How well do first-principles methods describe beta-V2N?

### Density
| source | value | notes |
|---|---|---|
| lab | 5.99 g/cm³ | hexagonal, theoretical density |
| DFT (r2SCAN) | 6.21 g/cm³ | calculated |
| DFT (PBEsol) | 6.296 g/cm³ | calculated |
| r2SCAN+rVV10 | 6.25 g/cm³ | calculated |
| DFT (PBE) | 6.12 g/cm³ | calculated |

### Lattice constant c
| source | value | notes |
|---|---|---|
| lab | 4.568 Å | β |
| lab | 4.541 Å | β, hexagonal ε-Fe2N type, at nitrogen-rich phase boundary |
| lab | 4.55 Å | β, hexagonal, beta phase, range VN0.37 to VN0.493 |
| DFT (PBEsol) | 4.496 Å | calculated |
| DFT (r2SCAN) | 4.519 Å | calculated |

### Formation energy
| source | value | notes |
|---|---|---|
| lab | -264.5 kJ/mol, or -0.9138 eV/atom | formation enthalpy, 298 K |
| RPA@r2SCAN | -0.971 eV/atom | calculated |
| SCAN+rVV10 | -1.153 eV/atom | calculated |
| DFT (LDA) | -1.289 eV/atom | calculated |
| N12 | -0.948 eV/atom | calculated |
| SevenNet-0 (machine-learned potential) | -1.001 eV/atom | calculated |
| DFT (PBEsol) | -1.123 eV/atom | calculated |
| DFT (r2SCAN) | -1.094 eV/atom | calculated |
| PET-OMat-S (machine-learned potential) | -1.009 eV/atom | calculated |
| r2SCAN+rVV10 | -1.144 eV/atom | calculated |
| DFT (PBE) | -1.144 eV/atom | calculated |
| hybrid DFT (HSE06) | -1.09 eV/atom | calculated |